Computed values

Compound	Space group	System	Method	Result
tetragonal Al3Ti (titanium trialuminide)	No. 139	randomly located titanium vacancy defects (V_Ti), D0₂₂ structure, 6.2 defects per 100 lattice sites, i.e. 25% of the Ti sublattice	PBEsol	shortest distance from Ti to the nearest Ti 3.76 Å; shortest distance from Ti to the nearest Al 2.68 Å; shortest distance from Al to the nearest Al 2.64 Å
TiN	Fm-3m	randomly placed Ti vacancies, 5.8 per 100 lattice sites, or 12% of the Ti sites	PBEsol	shortest distance from Ti to the nearest Ti 2.78 Å; shortest distance from Ti to the nearest N 1.78 Å; shortest distance from N to the nearest N 2.72 Å
orthorhombic TiSi2 (titanium disilicide)	No. 70	randomly located silicon vacancy defects (V_Si), 9% of Si sites, equivalent to 6.2 per 100 total lattice sites	PBEsol	shortest distance from Ti to the nearest Ti 2.92 Å; shortest distance from Ti to the nearest Si 2.47 Å; shortest distance from Si to the nearest Si 2.39 Å
orthorhombic Al2Ti	No. 65	atomic site-swapping disorder, degree of long-range order η = 0.74, 1 for perfect order, 0 for a random alloy	PBEsol	shortest distance from Ti to the nearest Ti 2.67 Å; shortest distance from Ti to the nearest Al 2.67 Å; shortest distance from Al to the nearest Al 2.67 Å
TaC	Fm-3m	randomly placed Ti atoms on Ta sites, 2.9 per 100 lattice sites, or 6% of the Ta sites	PBEsol	shortest distance from Ti to the nearest Ti 3.10 Å; shortest distance from Ti to the nearest Ta 3.09 Å; shortest distance from Ti to the nearest C 2.18 Å; shortest distance from Ta to the nearest Ta 3.10 Å; shortest distance from Ta to the nearest C 2.19 Å; shortest distance from C to the nearest C 3.08 Å